At the PBEsol ΔSCF on r2SCAN+rVV10 geometries level, a C atom (in C4H8O; bonded to 3 H and C) of reacted butanal (inserted into a surface Si-O bond) on dehydrated amorphous SiO2 surface exposing strained silicon atoms and bearing 1.4 free OH groups per square nanometer (areal coverage of 0.69 per square nanometer) (remark: its lab check passed, but had no case like this; one small patch, and a learned potential made the glass; the surface is metastable, as it has a lower form; other products may be lower) shows a C 1s binding energy (referenced to the vacuum level of the adsorbate-free surface, calibrated to one measured line) of 290.24 eV.